Simulation summary

Q: What does r2SCAN+rVV10 give for HBr adsorbed on bare Pd(111) (coverage 0.95 per nm², reacted: split into Br (on Pd) and H (on Pd), 1 Br-H bond opened)?
A: The shortest interfacial Br-Pd bond, adsorbate Br to substrate Pd is 2.54 Å and the shortest interfacial H-Pd bond, adsorbate H to substrate Pd is 1.78 Å.